Calculated properties

Calculations on the Zr vacancy on Al-terminated L12 Al3Zr(110) (ideal cut, lowest-energy termination) with RPBE + transition-state theory with r²SCAN vibrations (remark: the same calculation in r2SCAN missed its lab check on pure metals' adatoms; a lower path may exist) yield a log10 of the defect diffusivity along [001] in cm²/s at 300 °C of -23.0, a log10 of the surface mass-transport diffusivity δD (cm³/s) at 100 °C along [001], stoichiometric crystal of -58.4, a log10 of the surface mass-transport diffusivity δD (cm³/s) at 300 °C along [001], stoichiometric crystal of -40.5 and a log10 of the surface mass-transport diffusivity δD (cm³/s) at 400 °C along [001], stoichiometric crystal of -35.5.
Calculations on the aluminum vacancy at a C15-structured Al2Ca surface with (311) orientation and an outermost Ca layer (ideal cut, lowest-energy termination) with r²SCAN + transition-state theory with r²SCAN vibrations (remark: this method missed its lab check on pure metals' adatoms; this ideal face wouldn't be stable in equilibrium) yield a log10 of the defect diffusivity along [0-11] in cm²/s at 300 °C of -10.7, a log10 of the surface mass-transport diffusivity δD (cm³/s) at 100 °C along [0-11], stoichiometric crystal of -27.1, a log10 of the surface mass-transport diffusivity δD (cm³/s) at 300 °C along [0-11], stoichiometric crystal of -20.7 and a log10 of the surface mass-transport diffusivity δD (cm³/s) at 400 °C along [0-11], stoichiometric crystal of -18.9.
With RPBE + transition-state theory with r²SCAN vibrations, we obtain for the silicon adatom on the C49 TiSi2(001) face terminated by both silicon and titanium (ideal cut) (remark: the same calculation in r2SCAN missed its lab check on pure metals' adatoms; this ideal face wouldn't be stable in equilibrium) a log10 of the defect diffusivity along [100] in cm²/s at 300 °C of -6.2.
With RPBE + transition-state theory with r²SCAN vibrations, we obtain for silicon-on-zirconium-site plus zirconium monovacancy pair in ZrSi (space group No. 63) (remark: the same calculation in r2SCAN missed its lab check on diffusion in compounds; a lower path may exist) a log10 of the defect diffusion coefficient along the c axis in cm²/s at 300 °C of -24.9.
Calculations on aluminum-on-nickel-site plus nickel monovacancy pair in Al3Ni5 (space group No. 65) (with the a axis shorter than b) with PBEsol + transition-state theory with r²SCAN vibrations (remark: the same calculation in r2SCAN missed its lab check on diffusion in compounds; a lower path may exist) yield a base-10 logarithm of the a-axis defect diffusivity in cm²/s at 300 °C of -21.4.
Calculations on an Cu adatom on the (331) surface of fcc Cu (ideal cut) with r²SCAN + transition-state theory with r²SCAN vibrations (remark: this method missed its lab check) yield a log10 of the defect diffusivity along [-110] in cm²/s at 300 °C of -5.7, a log10 of the surface diffusion coefficient for mass transport times layer thickness, δD_s in cm³/s, along [-110] at 100 °C of -19.7, a log10 of the surface diffusion coefficient for mass transport times layer thickness, δD_s in cm³/s, along [-110] at 300 °C of -16.4 and a log10 of the surface diffusion coefficient for mass transport times layer thickness, δD_s in cm³/s, along [-110] at 400 °C of -15.5.
With r²SCAN + transition-state theory with r²SCAN vibrations, we obtain for V_Ta-V_Si divacancy in TaSi2 (space group No. 180) (remark: this method missed its lab check on diffusion in compounds; a lower path may exist) a lg D of the defect itself, ⊥ c, 300 °C, D in cm² s⁻¹ of -28.5.
With PBEsol + transition-state theory with r²SCAN vibrations, we obtain for a vacancy on the Si sublattice (VSi) in Ni2Si (space group No. 62) (remark: the same calculation in r2SCAN missed its lab check on diffusion in compounds; a lower path may exist) a log10 of the defect diffusion coefficient along the c axis in cm²/s at 300 °C of -21.1.
With r²SCAN + transition-state theory with r²SCAN vibrations, we obtain for the Y vacancy on the Y-terminated (010) surface of CrB-type YSi (ideal cut, lowest-energy termination) (remark: this method missed its lab check on pure metals' adatoms; uses lower magnetic states in which it wasn't relaxed; this ideal face wouldn't be stable in equilibrium) a log10 of the defect diffusivity along [001] in cm²/s at 300 °C of -24.8, a log10 of the surface mass-transport diffusivity δD (cm³/s) at 100 °C along [001], stoichiometric crystal of -53.0, a log10 of the surface mass-transport diffusivity δD (cm³/s) at 300 °C along [001], stoichiometric crystal of -37.7 and a log10 of the surface mass-transport diffusivity δD (cm³/s) at 400 °C along [001], stoichiometric crystal of -33.5.
With RPBE + transition-state theory with r²SCAN vibrations, we obtain for Si on Ni's site paired with one Ni vacancy in NiSi (space group Pnma) (remark: the same calculation in r2SCAN missed its lab check on diffusion in compounds; a lower path may exist) a base-10 logarithm of the a-axis defect diffusivity in cm²/s at 300 °C of -19.1.
Calculations on a Hf interstitial (Hf_i) in HfSi2 (space group No. 63) with PBEsol + transition-state theory with r²SCAN vibrations (remark: the same calculation in r2SCAN missed its lab check on diffusion in compounds; its lowest form is Hf on Si's site plus Si interstitial; a lower path may exist) yield a base-10 logarithm of the a-axis defect diffusivity in cm²/s at 300 °C of -11.4.
Calculations on the Li vacancy on Li-terminated L12 Al3Li(100) (top atoms shifted to the lowest form found in the cut's own cell) with PBEsol + transition-state theory with r²SCAN vibrations (remark: the same calculation in r2SCAN missed its lab check on pure metals' adatoms; its lowest form is Al vacancy plus Al on Li's site; this form of the face wouldn't be stable in equilibrium) yield a log10 of the defect diffusion coefficient in cm²/s at 300 °C of -6.3, a log10 of the surface diffusion coefficient for mass transport times layer thickness, δD_s in cm³/s, at 100 °C for the stoichiometric crystal of -19.9, a log10 of the surface diffusion coefficient for mass transport times layer thickness, δD_s in cm³/s, at 300 °C for the stoichiometric crystal of -16.3 and a log10 of the surface diffusion coefficient for mass transport times layer thickness, δD_s in cm³/s, at 400 °C for the stoichiometric crystal of -15.3.
With RPBE + transition-state theory with r²SCAN vibrations, we obtain for an adsorbed lutetium atom on the Al/Lu-terminated (100) facet of Al3Lu in the cubic L1_2 phase (ideal cut, lowest-energy termination) (remark: the same calculation in r2SCAN missed its lab check on pure metals' adatoms; the barrier is too low for transition-state theory) a log10 of the defect diffusion coefficient in cm²/s at 300 °C of -4.6, a log10 of the surface diffusion coefficient for mass transport times layer thickness, δD_s in cm³/s, at 100 °C for the stoichiometric crystal of -44.8, a log10 of the surface diffusion coefficient for mass transport times layer thickness, δD_s in cm³/s, at 300 °C for the stoichiometric crystal of -32.5 and a log10 of the surface diffusion coefficient for mass transport times layer thickness, δD_s in cm³/s, at 400 °C for the stoichiometric crystal of -29.0.
With RPBE + transition-state theory with r²SCAN vibrations, we obtain for V_Li-V_Al divacancy in AlLi (space group No. 227) (remark: the same calculation in r2SCAN missed its lab check on diffusion in compounds; its lowest form is 2 × Li vacancy plus Li on Al's site; a lower path may exist) a log10 of the defect diffusion coefficient in cm²/s at 300 °C of -12.0.
With r²SCAN + transition-state theory with r²SCAN vibrations, we obtain for Si vacancy in IrSi (space group Pnma) (remark: this method missed its lab check on diffusion in compounds; the perfect crystal would probably distort at 0 K; a lower path may exist; the crystal distorts easily, so it may depend on the cell; an unusually small prefactor, for which the harmonic approximation is untested) a base-10 logarithm of the a-axis defect diffusivity in cm²/s at 300 °C of -16.6.
Calculations on the Si adatom on LuSi(001) (CrB-type, Lu/Si-terminated) (ideal cut) with PBEsol + transition-state theory with r²SCAN vibrations (remark: the same calculation in r2SCAN missed its lab check on pure metals' adatoms; this ideal face wouldn't be stable in equilibrium) yield a lg D_defect (D in cm²/s, 300 °C, ⊥ [100]) of -18.6.
Calculations on Si on Nb's site paired with one Nb vacancy in NbSi2 (space group P6222) with PBEsol + transition-state theory with r²SCAN vibrations (remark: the same calculation in r2SCAN missed its lab check on diffusion in compounds; a lower path may exist) yield a lg D of the defect itself, ⊥ c, 300 °C, D in cm² s⁻¹ of -40.1.
With RPBE + transition-state theory with r²SCAN vibrations, we obtain for hafnium-on-aluminum-site plus aluminum monovacancy pair in AlHf (space group No. 63) (remark: the same calculation in r2SCAN missed its lab check on diffusion in compounds) a log10 of the defect diffusion coefficient along the c axis in cm²/s at 300 °C of -10.8.
Calculations on a vacancy on the Ti sublattice (VTi) in TiSi (space group No. 62) with RPBE + transition-state theory with r²SCAN vibrations (remark: the same calculation in r2SCAN missed its lab check on diffusion in compounds) yield a log10 of the defect diffusion coefficient along the b axis in cm²/s at 300 °C of -26.1.
With RPBE + transition-state theory with r²SCAN vibrations, we obtain for the silicon vacancy on the Os/Si-terminated (110) face of OsSi in the CsCl structure (ideal cut) (remark: the same calculation in r2SCAN missed its lab check on pure metals' adatoms; this ideal face wouldn't be stable in equilibrium) a lg D_defect (D in cm²/s, 300 °C, ⊥ [001]) of -15.0, a lg(δD) for surface mass transport, δD in cm³/s, T = 100 °C, across [001], stoichiometric crystal of -60.0, a lg(δD) for surface mass transport, δD in cm³/s, T = 300 °C, across [001], stoichiometric crystal of -42.1 and a lg(δD) for surface mass transport, δD in cm³/s, T = 400 °C, across [001], stoichiometric crystal of -37.2.
With PBEsol + transition-state theory with r²SCAN vibrations, we obtain for calcium-on-silicon-site plus silicon monovacancy pair in CaSi (space group No. 63) (remark: the same calculation in r2SCAN missed its lab check on diffusion in compounds; a lower path may exist) a base-10 logarithm of the a-axis defect diffusivity in cm²/s at 300 °C of -24.9.
Calculations on Rh-Si divacancy in Rh2Si (space group Pnma) with RPBE + transition-state theory with r²SCAN vibrations (remark: the same calculation in r2SCAN missed its lab check on diffusion in compounds; a lower path may exist) yield a base-10 logarithm of the a-axis defect diffusivity in cm²/s at 300 °C of -12.4.
Calculations on a Pd interstitial (Pd_i) in Al3Pd2 (space group No. 164) with r²SCAN + transition-state theory with r²SCAN vibrations (remark: this method missed its lab check on diffusion in compounds; a lower path may exist) yield a log10 of the defect diffusion coefficient along the c axis in cm²/s at 300 °C of -40.0.
Calculations on silicon-on-rhodium-site plus rhodium monovacancy pair in RhSi (space group No. 62) with RPBE + transition-state theory with r²SCAN vibrations (remark: the same calculation in r2SCAN missed its lab check on diffusion in compounds; a lower path may exist) yield a log10 of the defect diffusion coefficient along the c axis in cm²/s at 300 °C of -23.8.